Computed values

| crystal | symmetry | method | remark | result |
|---|---|---|---|---|
| BaPdSi2 | Pmmn | DFT (r2SCAN) | - | C44 39.3 GPa; C55 8.1 GPa; C66 41.4 GPa |
| Y6AgS4 | Cmcm | DFT (r2SCAN) | - | C11 134 GPa; C12 70.7 GPa; C13 45.5 GPa; C22 129 GPa; C23 52.9 GPa; C33 151 GPa |
| K3(CO3)2 | Pnnm | DFT (r2SCAN) | - | C44 2.8 GPa; C55 11.7 GPa; C66 12.8 GPa |
| NiS | P6_3/m, No. 176 | DFT (r2SCAN) | - | C11 119 GPa; C12 55.4 GPa; C13 76.2 GPa; C33 155 GPa; C44 23.6 GPa |
| GaAl(BO3)2 | R-3, No. 148 | DFT (r2SCAN) | - | C11 495 GPa; C12 158 GPa; C13 104 GPa; C33 323 GPa; C44 105 GPa; C14 20.6 GPa |
| SnF2 | Cc, No. 9 | r²SCAN+rVV10 | elastically unstable | C44 6.0 GPa; C55 8.6 GPa; C66 3.9 GPa; C15 1.4 GPa; C25 0.9 GPa; C35 5.0 GPa |
| CuZn2F6 | P2_1/c, No. 14 | DFT (r2SCAN) | - | C44 17.8 GPa; C55 22.4 GPa; C66 28.9 GPa; C15 -18.8 GPa; C25 -5.9 GPa; C35 -1.9 GPa |
| Sc6Se5 | C2/m, No. 12 | DFT (r2SCAN) | - | C11 128 GPa; C12 46.7 GPa; C13 61.2 GPa; C22 127 GPa; C23 58.4 GPa; C33 114 GPa |
| LaCr(PO4)2 | P-3 | r²SCAN+U | - | C15 -2.8 GPa |
| Ti4C2As | Cmcm, No. 63 | DFT (r2SCAN) | - | C44 118 GPa; C55 140 GPa; C66 159 GPa |
| MgNiAu2 | P4/mmm, No. 123 | DFT (r2SCAN) | - | C11 196 GPa; C12 92.2 GPa; C13 122 GPa; C33 167 GPa; C44 80.7 GPa; C66 36.4 GPa |
| RbCoF4 | P-1, No. 2 | r²SCAN+U | - | C44 14.2 GPa; C55 14.0 GPa; C66 10.7 GPa; C14 -6.6 GPa; C15 4.5 GPa; C16 -2.7 GPa |
| Pd4In3Ga | R3, No. 146 | DFT (r2SCAN) | - | C11 181 GPa; C12 101 GPa; C13 94.7 GPa; C33 191 GPa; C44 34.6 GPa; C14 5.3 GPa |
| ScTiIr2 | P4/mmm, No. 123 | DFT (r2SCAN) | - | C11 372 GPa; C12 98.6 GPa; C13 137 GPa; C33 313 GPa; C44 82.4 GPa; C66 74.1 GPa |
| Cu4ZnFeGe2S8 | Amm2, No. 38 | DFT (r2SCAN) | - | C11 145 GPa; C12 39.5 GPa; C13 66.8 GPa; C22 145 GPa; C23 67.1 GPa; C33 111 GPa |
| BaSr2S3 | Immm, No. 71 | r²SCAN+rVV10 | - | C44 23.4 GPa; C55 49.6 GPa; C66 23.4 GPa |
| spiroffite-type Co2Te3O8 | - | r²SCAN+U | - | C46 0.8 GPa |
| Na2CS3 | C2/c, No. 15 | DFT (r2SCAN) | - | C46 3.3 GPa |
| GaCrSe3 | Pnma | DFT (r2SCAN) | - | C11 46.1 GPa; C12 17.5 GPa; C13 29.3 GPa; C22 107 GPa; C23 14.1 GPa; C33 55.2 GPa |
| InAlO2 | R-3m, No. 166 | DFT (r2SCAN) | - | C11 339 GPa; C12 95.6 GPa; C13 45.5 GPa; C33 469 GPa; C44 59.7 GPa; C14 5.7 GPa |
| Ba2Fe3O8 | P-1 | r²SCAN+U | - | C45 -9.0 GPa; C46 -2.7 GPa; C56 4.0 GPa |
| Ca2TiNbO6 | P21/m | r²SCAN+U | - | C46 4.4 GPa |
| Ag3VF8 | C222, No. 21 | DFT (r2SCAN) | elastically unstable | C11 11.5 GPa; C12 12.5 GPa; C13 12.8 GPa; C22 29.8 GPa; C23 24.5 GPa; C33 50.2 GPa |
| Ag5BiF8 | I-4, No. 82 | DFT (r2SCAN) | - | C11 75.0 GPa; C12 51.4 GPa; C13 54.9 GPa; C33 102 GPa; C44 -0.4 GPa; C66 1.4 GPa |
| Ba3Zn6Si4TeO20 | C2/m, No. 12 | DFT (r2SCAN) | - | C44 53.2 GPa; C55 54.2 GPa; C66 40.8 GPa; C15 6.7 GPa; C25 3.9 GPa; C35 -4.1 GPa |
| Rb2K3IrO6 | C2/m, No. 12 | DFT (r2SCAN) | - | C46 -6.0 GPa |
| C15H26Br2N2Zn | P1, No. 1 | r²SCAN+rVV10 | - | C24 -0.3 GPa; C25 -0.9 GPa; C26 -3.0 GPa; C34 1.2 GPa; C35 0.9 GPa; C36 -1.0 GPa |
| Fe(SeO4)F | C2/c, No. 15 | r²SCAN+U | - | C11 182 GPa; C12 33.4 GPa; C13 65.8 GPa; C22 52.4 GPa; C23 26.7 GPa; C33 147 GPa |
| Ta2Ni2GeSi | Pmc2_1, No. 26 | DFT (r2SCAN) | - | C11 327 GPa; C12 195 GPa; C13 184 GPa; C22 349 GPa; C23 125 GPa; C33 364 GPa |
| 6H-perovskite NaBa3Ir2O9 | - | DFT (r2SCAN) | - | C11 155 GPa; C12 57.7 GPa; C13 59.0 GPa; C33 160 GPa; C44 19.3 GPa |
| Zr2Te3 | C2/m | r²SCAN+rVV10 | - | C46 14.7 GPa |
| Bi2CdS4 | C2/m, No. 12 | r²SCAN+rVV10 | - | C46 -2.4 GPa |